DFT results

Calculations on thallium on the indium site in tetragonal InPt₄Sr₂Zn₃ (space group P-4m2) (1 in 4) with r²SCAN+D3(BJ)-ATM yield a substitutional energy of 0.89 eV.